Calculated properties

We ran ωB97M-V/SMD//B3LYP-D4 on the H3PO4-promoted hydrolytic cleavage of the Si(OH)2-NH bond (Si–N) in cyclic Si(OH)2NH(SiH2NH) (a cluster model for silicon nitride) in water (3 added explicit waters, c(etchant) = 1 mol/L, along the associative path) (remark: this method missed its lab check; ωB97M-V's Si-N barriers are far below those from measured etch rates) and found that its continuum solvation contribution to the Gibbs energy of activation at 25 °C is -108.3 kJ/mol.
We ran ωB97M-V/SMD//B3LYP-D4 on aqueous-phase scission of the tungsten–oxygen bond in WO2(OH)-OWO2OH (a molecular model for WO3) by the OH⁻ ion (reactants plus 4 explicit H2O, etchant conc. 1 M, hydrolysis route) (remark: this method missed its lab check; the metal has fewer neighbors than in many solids, so may react far more easily than its film; the metal may hold too few waters; ωB97M-V's barriers on metals are below measured ones; forms with a further bridge, which can be much lower, were left out) and found that its continuum solvation contribution to the Gibbs energy of activation at 25 °C is 12.1 kJ/mol, its contribution of the zero-point energy change to the free energy of activation at 25 °C is -5.2 kJ/mol, its thermal enthalpy contribution to the Gibbs free energy of activation at 25 °C is 0.8 kJ/mol and its entropy correction (-TΔS) to the Gibbs activation energy at 25 °C is -4.3 kJ/mol.